A sheet of CdCl2 (space group R-3m) (3 layers) was studied in LDA, where its electron affinity equals 4.16 eV.
A sheet of AsO6SbU (space group No. 8) (2-layer slab) was studied in r2SCAN+D3(BJ)-ATM (remark: doubtful), where its electron affinity equals 4.31 eV.
Within PBEsol, the (11-20) surface of HgS3Te2Zn4 (space group No. 160) (d_slab = 8.1 Å) is found to have an electron affinity of 4.06 eV.
Within r2SCAN, the (001) surface of barium triselenide (BaSe3) (space group No. 63) (d_slab = 11.7 Å) is found to have an electron affinity of 3.83 eV.
The (010) surface of BrCaI2Rb (space group No. 11) (d_slab = 9.2 Å) was studied in r2SCAN, where its electron affinity equals 1.84 eV.
The (11-20) surface of O6Pd2Zr (space group No. 162) (d_slab = 7.6 Å) was studied in HISS, where its electron affinity equals 6.02 eV.
The (100) surface of BrF2KPb (space group No. 63) (d_slab = 11.9 Å) was studied in PBEsol, where its electron affinity equals 2.29 eV.
The (001) surface of K2Ag2GeS4 (space group Fddd) (15.5 Å film) was studied in HSE06, where its electron affinity equals 2.47 eV.
Within r2SCAN+SOC, the (100) surface of AgLuTe2 (space group No. 113) (d_slab = 3.4 Å) is found to have an electron affinity of 4.11 eV.
The (11-20) surface of iridium trifluoride (IrF3) (space group No. 167) (d_slab = 4.9 Å) was studied in r2SCAN, where its electron affinity equals 6.10 eV.
Within rev-vdW-DF2, a sheet of HfS6Zr2 (space group No. 162) (2-layer slab) is found to have an electron affinity of 5.49 eV.
The (010) surface of tantalum dioxide (TaO2) (space group No. 14) (d_slab = 9.6 Å) was studied in r2SCAN, where its electron affinity equals 3.88 eV.
Within HSE06+D3(BJ), a sheet of HfSeTe (space group No. 11) (thickness 1 layer) (remark: doubtful: this k-mesh is coarse for a metal) is found to have an electron affinity of 4.71 eV.
Within HSE06, the (001) surface of yttrium(III) selenide (Y2Se3) (space group No. 70) (d_slab = 6.0 Å) is found to have an electron affinity of 2.90 eV.
The (110) surface of sodium nickel oxide (NaNiO2) (space group No. 14) (d_slab = 11.7 Å) was studied in HSEsol (remark: doubtful: this k-mesh is coarse for a metal), where its electron affinity equals 3.43 eV.
The (101) surface of Cl6PoRb2 (space group No. 87) (d_slab = 17.9 Å) was studied in PBEsol, where its electron affinity equals 3.45 eV.
Within LDA, a sheet of MoS4Te2W2 (remark: doubtful) is found to have an electron affinity of 3.64 eV.
The (100) surface of BaS3 (space group Aea2) (6.8 Å film) was studied in PBEsol, where its electron affinity equals 3.36 eV.
The (100) surface of Ge2O8TiZr (space group No. 35) (d_slab = 9.6 Å) was studied in LDA, where its electron affinity equals 6.54 eV.
Within HSE06, the (001) surface of As4Si2Sr3 (space group No. 15) (d_slab = 12.4 Å) is found to have an electron affinity of 2.86 eV.
The (010) surface of BrCsHgI2 (space group No. 11) (d_slab = 10.1 Å) was studied in r2SCAN, where its electron affinity equals 3.74 eV.
Within HSE06, the (110) surface of MnSn4Te5 (space group No. 79) (d_slab = 13.8 Å) (remark: not the ground state) is found to have an electron affinity of 3.62 eV.
Within vdW-DF3-opt1, the (10-11) surface of Bi6Ca8Sr (space group No. 148) (d_slab = 14.8 Å) is found to have an electron affinity of 3.11 eV.
The (010) surface of CsIn2O2Rb (space group No. 8) (d_slab = 7.1 Å) was studied in HSE03+SOC (remark: doubtful: the cells may differ in a second way, such as a distortion that only some of them made, so their differences needn't come from the stated change), where its electron affinity equals 2.06 eV.